{"compound": "reaction H2O2* → 2 OH* on Ir(111) precovered with 1.9 (MeCp) per nm²", "system": "1.61 nm² cell", "method": "RPBE//rev-vdW-DF2", "remark": "no saddle was found on the path; the clean surface's cell may differ in width", "gas-referenced peak energy of the proposed pathway relative to that on the bare surface [eV]": -0.05}